{"compound": "In-Ga-Zn oxide (amorphous, 1:4:1 metal atomic ratio)", "system": "O atom (bonded to 2 Ga and 1 Zn at 1.80 to 1.98 Å), defect-free, melt-quenched sample 4", "method": "HSE06 on r2SCAN geometries", "remark": "such values missed their lab check; a learned potential made the glass", "NQCC C_Q for ¹⁷O [MHz]": 2.41}
{"compound": "polar orthorhombic HfO₂", "space_group": "Pca2₁", "system": "Si-for-Hf substitution neighboring an interstitial H atom (Si_{Hf}–Hᵢ), charge 0, spin 1/2, about C1 symmetry, nucleus: O with 1 Si at 1.64 Å and 2 Hf at 2.19 to 2.21 Å, 1.64 Å from the atom with the most spin", "method": "r2SCAN on HSE06 geometries", "remark": "this charge is never the stable one; the electron may be partly the host's own; in a test radical the isotropic part was over 25% off the all-electron value", "isotropic hyperfine parameter a for ¹⁷O [MHz]": -60.4, "electron–nuclear dipolar coupling constant T for ¹⁷O (A∥ = A_iso + 2T) [MHz]": -12.8}
{"compound": "GaAs(110), with one OH on each top Ga and one H on each top As", "system": "band of the O-H stretch of OH bonded to Ga (4 modes per cell) at the reacting site before the step O-H* + SiMe3(NMe2) → O-SiMe3* + HNMe2, 1.4 nm² cell", "method": "rev-vdW-DF2", "avg. bond length (stretching bonds) [angstrom]": 0.974}
{"compound": "HF attack on the Si-O bond of Si(C(CH₃)₃)(OH)₂-OSiH₃ in water (cluster model of a low-k dielectric or a silane monolayer)", "system": "3 additional explicit waters, etchant concentration 1 mol/L, associative mechanism, alternative to the lowest-energy path located", "method": "ωB97M-V/C-PCM//B3LYP-D4", "remark": "this method missed its lab check", "Δ‡G at 25 °C (greatest increase from the reactants or any preceding local minimum) [kJ/mol]": 95.6}
{"compound": "otherwise clean (110)-oriented InP surface", "system": "reaction CH3* + H* → CH4(g) (recombinative desorption) at two top atoms that face each other across a trough (In-CH3 and P-H), periodic surface cell, 1.47 nm²", "method": "RPBE//r2SCAN+rVV10", "remark": "r2SCAN+rVV10 missed its lab check on barriers", "barrier height [eV]": 1.16, "E_a,rev (from adsorbed products) [eV]": 1.91}
{"compound": "non-crystalline In-Zn oxide of metal composition In:Zn = 5:1", "system": "In atom (bonded to 5 O; 2.69 Å from the defect) at an O vacancy holding two H (charge +2; as one H on metal and a hydroxyl; the missing O was bonded to 2 In and 1 Zn; nearest metals Zn at 1.9 Å, In at 2.3 Å, In at 2.5 Å, Zn at 2.7 Å and In at 3.4 Å)", "method": "DFT-r2SCAN", "remark": "not checked against measurements; a learned potential made the glass; without the cell's charged background, about 0.2 eV higher per unit of positive charge; with the core hole its sign may differ", "initial-state In 1s core-level shift (CLS) from the mean In binding energy in the defect-free film [eV]": 0.35, "In 1s binding energy shift in the initial-state approximation, relative to the same atom without the defect [eV]": 0.14}
{"compound": "a free-standing (001) film of 6 cation layers cut from θ (C2/m) Al2O3", "system": "indexed on a 11.8 × 2.9 × 5.6 Å cell, 2×1 cell, with 2 HCl taken up on each face per 34 Å² cell", "method": "PBEsol on r2SCAN+rVV10 geometries", "remark": "not checked against measurements", "average adsorption energy E_ads per HCl molecule, referenced to the clean slab (negative if favourable) [eV]": -2.109}
{"compound": "non-crystalline In-Ga oxide of metal composition In:Ga = 1:1", "system": "Ga atom (neighbours O at 1.86, 1.89, 1.97 and 2.16 Å; H at 1.65 Å; nearest metal In at 2.90 Å; 1.65 Å from the defect) at an O vacancy holding two H (charge 0; as two H on metals; the missing O was bonded to 2 In and 2 Ga; nearest metals Ga at 2.2 Å, Ga at 2.2 Å, In at 2.3 Å, In at 2.8 Å and In at 3.4 Å)", "method": "LAK ΔSCF on r2SCAN geometries", "remark": "not checked against measurements; a learned potential made the glass", "Ga 2p BE shift vs. mean Ga BE of the defect-free film [eV]": -0.29}
{"compound": "Ir(111), with a quarter layer of O in fcc hollows (2×2)", "system": "surface O atom (bonded to Ir, and to Mo of the adsorbate; 0.9 Å above the adsorbate-free surface's top heavy atom) beside reacted MoOCl4 (split into Cl3MoO (on Ir and O) and Cl (on Ir)), coverage 0.98 per nm²", "method": "r2SCAN on r2SCAN+rVV10 geometries", "remark": "other products may be lower", "ground-state Bader charge of O [e]": -0.85, "q_Bader(O) with the core hole (hole charge included) [e]": -0.63}
{"compound": "Ga vacancy near the GaN(0001)/Al₂SiO₅ interface", "system": "in GaN, 6.1 Å from interface 1 (GaN (0001), Ga face, against Al₂SiO₅), 4 N neighbours", "method": "DFT-HSE06", "remark": "one site in one model; this method missed its lab check", "E_t − E_v (0/-1), GaN [eV]": 1.41, "CTL (0/-1) depth below the GaN CBM [eV]": 1.80, "Fermi level above the amorphous Al₂SiO₅ VBM at which charge states 0 and -1 have equal formation energy [eV]": 2.20, "E_C − E_t (0/-1, a-Al₂SiO₅) [eV]": 3.52, "E_t − E_v (-1/-2), GaN [eV]": 1.84, "CTL (-1/-2) depth below the GaN CBM [eV]": 1.37}
{"compound": "2H-AlN", "system": "Li-for-Al substitution neighboring a Zn-for-Al substitution (Li_{Al}–Zn_{Al}), most stable geometry for each charge state", "method": "DFT-r2SCAN", "remark": "not checked against measurements", "V_rel (q = -1, E_F = VBM) [Å³]": 7.3, "relaxation volume for q = -1, E_F at the CBM [Å³]": 0.6, "gradient of formation energy against tensile biaxial strain, (001) plane, charge -1, p-type limit (E_F at VBM) [meV/%]": -285, "minimum ∂E_form/∂ε over orientations, uniaxial tension along [100] with lateral relaxation, charge state -1, Fermi level at E_v [meV/%]": -124, "maximum strain derivative of the defect formation energy over orientations, uniaxial tension along [100], charge state -1, Fermi level at the VBM [meV/%]": -90}
{"compound": "β-Si3N4(0001) with 6.0 OH and 6.0 NH per nm²", "system": "etch step (*N)2(*NH)Si(OH) + HF(g) + NH3(g) → (*N)2SiF(OH)···*NH2 + NH3(g) (HF adding across the Si-N back bond (to *NH), with NH3 as the proton's relay), 1.50 nm² cell", "method": "RPBE//r2SCAN+rVV10", "remark": "not checked against measurements; the surface is metastable, as it has a lower form", "relative energy of the separated products (separated reactants = 0) [eV]": 0.93, "final-state energy relative to the separated reactants (products still adsorbed) [eV]": 0.52, "desorption energy of the gas-phase product [eV]": 0.40}
{"compound": "non-crystalline Ga-Zn oxide of metal composition Ga:Zn = 1:2", "system": "O atom (bonded to 1 Ga and 2 Zn; to 1 Ga and 3 Zn without the defect; 2.14 Å from the defect) at an O vacancy (charge +2; the missing O was bonded to 2 Ga and 2 Zn; nearest metals Zn at 2.1 Å, Ga at 2.2 Å, Ga at 2.5 Å, Zn at 2.6 Å and Zn at 3.1 Å)", "method": "LAK on r2SCAN geometries", "remark": "such values missed their lab check; a learned potential made the glass; includes a lasting rearrangement of the glass", "NQCC C_Q for ¹⁷O [MHz]": 3.85}
{"compound": "the reaction NbF5* + Si* → NbF4* + SiF* on Si-terminated NbSi2(10-12) precovered with 13.7 Si per nm²", "system": "1.53 nm² cell", "method": "RPBE//rev-vdW-DF2", "remark": "a ligand has nearly left the adsorbed molecule; the surface itself rearranges; the layer has a lower arrangement that the search missed", "ΔE‡ from the separately adsorbed reactants [eV]": 0.63}
{"compound": "tetragonal Ta₂Si (tantalum silicide)", "space_group": "I4/mcm", "system": "freestanding [001]-oriented nanowire, 0.49 nm in diameter,, 6 atoms per unit cell, composition Ta₄Si₂", "method": "PBEsol on rescaled r2SCAN geometries", "remark": "run without spin, though it may be magnetic", "broadened density of states at the Fermi level (E_F in the band gap) [states/(eV atom)]": 0.660}
{"compound": "dissociation equilibrium [Hf(HPO₄)(H₂O)₆]²⁺ ⇄ H⁺ + [Hf(HPO₄)(OH)(H₂O)₄]⁺ + H₂O in aqueous medium", "system": "ligand, in any protonation state: phosphate", "method": "ωB97M-V/SMD//B3LYP-D4 with 12 explicit outer waters", "remark": "this method missed its lab check; the method's mean absolute error on like measurements is 1.6 log units", "negative base-10 logarithm of the acid dissociation constant at 25 °C": 1.6, "ΔG°_rxn(25 °C) [kJ/mol]": 8.9}
{"compound": "bare (110)-oriented copper surface", "system": "ordered monolayer of the thiol C18H38S (R-SH → RS* + ½ H2, R = octadecyl), packing density 4.46 molecules/nm², 2 per supercell", "method": "rev-vdW-DF2", "remark": "without the metal adatoms that real thiolates bind", "N_gauche in the tails [per cell]": 0, "average number of bonds to the surface [per molecule]": 2, "mean S_ads–Cu_surf bond length [angstrom]": 2.27}
{"compound": "NO on hydroxylated wurtzite ZnO(0001) (5.6 bridging OH/nm²)", "system": "molecular adsorption, coverage 0.92 nm⁻²", "method": "r2SCAN+rVV10", "remark": "a self-trapped state could be lower; the gap nearly closes, so it's sensitive to the cell and method; the slab has an unscreened polarization field; a bond of the surface opens", "shortest adsorbate–surface N–Zn distance [angstrom]": 2.15, "shortest adsorbate–surface N–O distance [angstrom]": 1.29, "largest adsorption-induced change in N-O bond length [angstrom]": 0.064}
{"compound": "V at the Ru(0001)/TiN(111) coincidence interface with Ti-terminated TiN", "system": "1 solute per 1.01 nm², 16:13 surface unit cell match, twist angle 13.9°, TiN strain 0.3% and 0.3%", "method": "DFT-PBEsol", "remark": "not checked against measurements; an idealized interface, with no sites tried inside the TiN", "energy change on moving the solute from a substitutional site in bulk Ru to the most stable segregation site [eV]": -0.13}
{"compound": "gaseous Mo(NCMe)2", "system": "name: bis(acetonitrile)molybdenum", "method": "CCSD(T)//ωB97X-D3(BJ)", "remark": "not checked against measurements; a large triples correction", "adiabatic ionization energy (AIE) including structural rearrangement of the cation [eV]": 5.32}
{"compound": "HfZrO4", "space_group": "Pc", "system": "F on O's site next to Ti on Hf's site, polar orthorhombic phase, Hf and Zr in alternate (001) planes, charge -1, spin 1, on the O site with 2 Hf and 1 Zr at a mean 2.11 Å, about C1 symmetry, nucleus: F with 1 Ti at 2.19 Å, 1 Hf at 2.23 Å, 1 Zr at 2.24 Å and 1 O at 2.47 Å, part of the defect, 2.19 Å from the atom with the most spin", "method": "DFT-HSE06", "net spin within the atom's Voronoi cell [electrons]": 0.034, "atomic p spin population ρ_p (PAW sphere) [electrons]": 0.002}
{"compound": "near-interface V_Ga, fully strained (pseudomorphic) Al₀.₅Ga₀.₅N on GaN(0001)", "system": "1.6 Å into GaN from interface 2, N-polarity (0001̄) face of GaN touching Al₀.₅Ga₀.₅N, 4 bonds to N", "method": "DFT-HSE06", "remark": "one site in one model; a metastable level; the defect moves or rebonds away from this site; not converged with the cell's size; this method missed its lab check; includes rebonding", "defect level above the GaN VBM for a change of charge from +3 to +2 with atoms frozen in the initial-state geometry [eV]": 2.09, "E_relax after vertical transition (+3 → +2) [eV]": 1.06, "defect level above the GaN VBM for a change of charge from +2 to +3 with atoms frozen in the initial-state geometry [eV]": -0.06, "E_relax after vertical transition (+2 → +3) [eV]": 1.09, "mass-weighted displacement ΔQ between charge states +3 and +2 [amu^½ Å]": 4.3}
{"compound": "one Cu atom replacing one Al atom 2.9 Å under the Al-terminated (100) face of NiAl", "method": "RPBE on rescaled rev-vdW-DF2 geometries", "remark": "the same calculation in rev-vdW-DF2 missed its lab check on pure metals; the clean slab may be magnetic", "reaction energy ΔE for host + Cu(s) → Cu-substituted host + Al(s) [eV]": 0.84}
{"compound": "4H-SiC", "system": "Be-for-Si substitution neighboring an interstitial H atom (Be_{Si}–Hᵢ), most stable geometry for each charge state", "method": "DD-r2SCAN", "remark": "not checked against measurements", "algebraically smallest eigenvalue of P_ij, the elastic dipole tensor, in the -1 charge state with E_F at the valence-band edge (positive if the crystal expands) [eV]": -0.5, "median eigenvalue of P_ij for q = -1 and E_F = E_v (positive = lattice expansion) [eV]": -0.5, "highest elastic dipole principal value for the defect with charge -1, Fermi level at the top of the valence band (expansion positive) [eV]": 13.6}